First-principles data

1. SrZnAsF (P4/nmm): r2SCAN mass density 5.35 g/cm3, decomposition energy (negative if stable) -18 meV per atom, cohesion energy 3.87 eV per atom
2. Ba2SrWO6 (Fm-3m): r2SCAN mass density 6.68 g/cm3, decomposition energy (negative if stable) 23 meV per atom, cohesion energy 6.06 eV per atom
3. CdBrF (Pmmn): r2SCAN+D4 mass density 5.07 g/cm3
4. ThOsI (P-3m1): r2SCAN mass density 9.40 g/cm3, decomposition energy (negative if stable) 35 meV per atom, cohesion energy 5.95 eV per atom, DOS at the Fermi level 0.54 per eV per atom
5. ScB12 (Fm-3m): r2SCAN mass density 2.86 g/cm3, decomposition energy (negative if stable) -18 meV per atom, cohesion energy 6.25 eV per atom, DOS at the Fermi level 0.08 per eV per atom [observed: density 2.836 g/cm³ (cubic, X-ray density)]
6. Ba2NHI2 (P21/c): r2SCAN+rVV10 mass density 4.75 g/cm3, cohesion energy 3.91 eV per atom
7. Ni3Be2Si4 (P-3m1): r2SCAN mass density 4.70 g/cm3, cohesion energy 4.76 eV per atom, DOS at the Fermi level 0.237 per eV per atom
8. RaCO3 (P63mc): r2SCAN mass density 5.79 g/cm3, decomposition energy (negative if stable) 13 meV per atom, cohesion energy 5.89 eV per atom
9. AcSbTe (P4/nmm): rev-vdW-DF2 mass density 7.85 g/cm3, decomposition energy (negative if stable) -103 meV per atom, DOS at the Fermi level 0.25 per eV per atom
10. NaLi3Ge2 (Pnma): r2SCAN mass density 2.90 g/cm3, decomposition energy (negative if stable) -19 meV per atom, cohesion energy 2.61 eV per atom, DOS at the Fermi level 0.17 per eV per atom
11. Hg2O (P21/m): rev-vdW-DF2 mass density 10.06 g/cm3, decomposition energy (negative if stable) 63 meV per atom
12. NaZnAs (P63/mmc): r2SCAN mass density 4.17 g/cm3, cohesion energy 2.35 eV per atom